DFT (PBEsol) run on Zn₂BeMgTe₄ [R3m], (101̄0) plane strained biaxially by -2.4% (remark: without LO-TO splitting) finished: highest phonon wavenumber at q = 0 (without LO–TO splitting) = 484 cm^-1
r²SCAN+D3(BJ) run on AcAgOSe [P4/nmm], +1% biaxial strain in the (110) plane (remark: without LO-TO splitting) finished: highest phonon wavenumber at q = 0 (without LO–TO splitting) = 428 cm^-1
PET-OMAD-S (machine-learned potential) run on Al₃GaP₃N [Pmm2] (remark: without LO-TO splitting) finished: highest phonon wavenumber at q = 0 (without LO–TO splitting) = 519 cm^-1
DFT (PBEsol) run on Ga₂Hf₄CN [P3̄m1] (remark: without LO-TO splitting) finished: highest phonon wavenumber at q = 0 (without LO–TO splitting) = 619 cm^-1
DFT (PBEsol) run on ε-TaN [P6̄2m], (0001) plane strained biaxially by -0.8% (remark: without LO-TO splitting) finished: highest phonon wavenumber at q = 0 (without LO–TO splitting) = 723 cm^-1
DFT (PBEsol) run on InGaS3 [P63/mmc] (remark: without LO-TO splitting) finished: highest phonon wavenumber at q = 0 (without LO–TO splitting) = 369 cm^-1
DFT (PBEsol) run on BaInN [P4/nmm] (remark: without LO-TO splitting) finished: highest phonon wavenumber at q = 0 (without LO–TO splitting) = 556 cm^-1
PET-OMat-S (machine-learned potential) run on CdSn₄Te₅ [I4], at the lattice parameters of Sn₄GeTe₅ (remark: without LO-TO splitting) finished: highest phonon wavenumber at q = 0 (without LO–TO splitting) = 103 cm^-1
DFT (PBEsol) run on NaKO₆At₂ [R3] (remark: without LO-TO splitting) finished: highest phonon wavenumber at q = 0 (without LO–TO splitting) = 679 cm^-1
PET-OMAD-S (machine-learned potential) run on WAl [Fd-3m] (remark: without LO-TO splitting) finished: highest phonon wavenumber at q = 0 (without LO–TO splitting) = 339 cm^-1
EAM (force field) run on Ni₁₀PtFe [C2/m], -2.4% strain applied along the [010] axis (remark: without LO-TO splitting) finished: highest phonon wavenumber at q = 0 (without LO–TO splitting) = 320 cm^-1
r2SCAN meta-GGA run on ZnSnPb₂Te₄ [Pm] (remark: without LO-TO splitting) finished: highest phonon wavenumber at q = 0 (without LO–TO splitting) = 190 cm^-1